DFT results

Formula & Space group & Theory & Theoretical band gap [eV] \\
\hline
ZnAlAsSe & Cc & HSE06 & 2.5 \\